Computed values

γ-Sn3N4 / r2SCAN / cell volume per atom 13.2 A^3/atom